Computed values

Formula; Space group; System; Method; Remark; Result
amorphous Ga2O3; -; "Ga atom (bonded to 5 O; 3.48 Å from the defect) at an O vacancy holding one H (charge -1; as H on metal; the missing O was bonded to 3 Ga; nearest metals Ga at 1.1 Å, Ga at 1.6 Å, Ga at 2.5 Å, Ga at 3.1 Å and Ga at 3.4 Å)"; r2SCAN; "not checked against measurements; a learned potential made the glass; metals trap two of the electrons, and in HSE06 such forms are almost never as stable as charge +1; without the cell's charged background, about 0.2 eV higher per unit of positive charge; with the core hole its sign may differ"; "Ga 1s binding energy shift without final-state effects, relative to the Ga average in the defect-free film -0.17 eV; initial-state ΔBE(Ga 1s) vs. the same atom without the defect 0.07 eV"
low-density a-InGaZnO4 (ρ = 4.75 g/cm³); -; "H atom (neighbours Ga at 1.54 Å (which has 3 O), Zn at 2.00 Å (4 O); nearest O at 2.47 and 2.75 Å; H at 2.19 Å) at an O vacancy holding two H (charge 0; as two H on metals; the missing O was bonded to 2 In, 1 Ga and 1 Zn; nearest metals Zn at 2.0 Å, Ga at 2.4 Å, In at 2.5 Å, In at 2.5 Å and Ga at 3.3 Å)"; HSE06 on r2SCAN geometries; "such values missed their lab check, which had only other elements; a learned potential made the glass"; "²H quadrupolar coupling constant (C_Q) 0.097 MHz; η (EFG) 0.01"
isolated slab with 8 metal-atom layers built from bulk ferroelectric Pca21 HfO2 in the (110) orientation; -; polar axis along c, 2 H2O adsorbed on each surface per 36 Å² cell; PBEsol on r2SCAN+rVV10 geometries; "not checked against measurements; sensitive to the arrangement of H"; abs. face-to-face vacuum-level offset 0.01 eV
bond cleavage in adsorbed SiHCl3 yielding SiHCl2* + Cl* on the Mo/Si termination of tetragonal MoSi2(110); -; -; harmonic transition-state theory on RPBE//rev-vdW-DF2; -; "log10 of the forward rate constant in s⁻¹ at 200 °C 10.7; log10 of the forward rate constant in s⁻¹ at 300 °C 11.1; log10 of the forward rate constant in s⁻¹ at 400 °C 11.3; lg(k_rev/s⁻¹) at 300 °C, site-normalised, unit coverages 10.7; log₁₀ of the surface reaction probability per collision from the gas phase at 300 °C -0.2"
EtNH2 adsorbed on bare Ir(111); -; coverage 0.98 per nm², intact; vdW-DF2; -; shortest interfacial N-Ir bond, adsorbate N to substrate Ir 2.24 Å
aqueous-phase hydrolytic cleavage of the Si–Cl bond of SiH3-Cl with H3O⁺ as the acid; -; explicit solvation by 3 further H2O, 1 mol dm⁻³ etchant, by an associative mechanism; DLPNO-CCSD(T)/CBS//B3LYP-D4 plus ωB97M-V/SMD solvation; "this method missed its lab check; the change with temperature is unreliable; probably too high, as the hydronium must stay beside the bond"; "decadic logarithm of the Eyring–Polanyi rate per bond in s⁻¹ at 80 °C with etchant at 1 mol dm⁻³ 0.6; decadic logarithm of the Eyring–Polanyi rate per bond in s⁻¹ at 160 °C with etchant at 1 mol dm⁻³ 1.2"
the gas-phase dissociative electron attachment e⁻ + InMe2(SiCl3) → InMe(SiCl3) + CH3⁻; -; -; B2GP-PLYP-D3(BJ)//ωB97X-D3(BJ); not checked against measurements; thermodynamic energy threshold E_thr at 0 K 2.65 eV
gas-phase dissociative ionization e⁻ + IrCp(CO)(PF3) → IrCp(PF3) + CO⁺ + 2 e⁻; -; -; B2GP-PLYP-D3(BJ)//ωB97X-D3(BJ); "not checked against measurements; a ground state's spin is unsure"; thermodynamic energy threshold E_thr at 0 K 17.38 eV
AlCl3(a) → AlCl2(a) + Cl(a) on Al3Sc(111)-Al/Sc; -; -; harmonic transition-state theory on r2SCAN+rVV10//rev-vdW-DF2; the same calculation in rev-vdW-DF2 missed its lab check on barriers; "log10 of the forward rate constant in s⁻¹ at 200 °C 11.3; log10 of the forward rate constant in s⁻¹ at 300 °C 11.5; log10 of the forward rate constant in s⁻¹ at 400 °C 11.7; lg(k_rev/s⁻¹) at 300 °C, site-normalised, unit coverages 9.2; log₁₀ of the surface reaction probability per collision from the gas phase at 300 °C 0.0"
cubic Pt; Fm-3m; free-standing 1.01 nm diameter [100] nanowire, 21 atoms per period; RPBE on rescaled PBEsol geometries; -; electronic density of states at the Fermi energy, N(EF) 2.01 states/(eV atom)
polar orthorhombic (Pca21) ZrO2 with Lu on 3.12% of the cation sites and Nb on 3.12% of the cation sites; -; stress-free, one quasi-random Zr30LuNbO64 cell, single domain, axis 1 the long one and 3 along the polarization as counted from fluorite; r2SCAN+rVV10; not checked against measurements; "piezoelectric tensor element e33 -1.67 C/m²; piezoelectric tensor element e31 -1.81 C/m²; piezoelectric tensor element e32 -1.93 C/m²; piezoelectric tensor element e15 -0.27 C/m²; piezoelectric tensor element e24 0.75 C/m²"
tetragonal Au2Be; I4/mmm; -; PBEsol; not checked against measurements; "ballistic conductance per unit area across the (001) plane 0.852 ×10¹⁵ S/m²; ballistic conductance per unit area across the (100) plane 0.872 ×10¹⁵ S/m²; ballistic conductance per unit area across the (110) plane 0.857 ×10¹⁵ S/m²; ballistic conductance per unit area across the (101) plane 0.861 ×10¹⁵ S/m²; ballistic conductance per unit area across the (111) plane 0.868 ×10¹⁵ S/m²; orientation-averaged ballistic conductance per unit area 0.868 ×10¹⁵ S/m²"
PtI2 adsorbed on Si-terminated PtSi(011) (axes b < a < c); -; -; rev-vdW-DF2; this method missed its lab check; "adsorption energy E_ads (negative = bound) -4.55 eV; formation energy relative to Pt(s), HI(g) and H2(g) -2.79 eV"
Pt(MeCp)Me3 adsorbed on Si(110), with one H on each top Si atom; -; coverage 0.80 per nm², intact; rev-vdW-DF2//r2SCAN+rVV10; not checked against measurements; adsorption energy (negative if bound) -0.47 eV
zinc-blende GeSi; -; Ni-for-Si substitution (Ni_Si); r2SCAN; this charge state isn't settled; "r_min(Ni–Ge), charge state q = 0 2.26 Å; Ni off-site displacement, q = 0 0.18 Å; r_min(Ni–Ge), charge state q = -2 2.23 Å; Ni off-site displacement, q = -2 0.05 Å"
AlB2-type MgB2; P6/mmm; -; RPBE + Boltzmann transport; the same calculation in r2SCAN missed its lab check; "ρa(295 K), phonon-limited 6.69 μΩ cm; c-axis phonon-limited resistivity at 295 K 6.29 μΩ cm; orientationally averaged phonon-limited resistivity at 295 K 6.55 μΩ cm"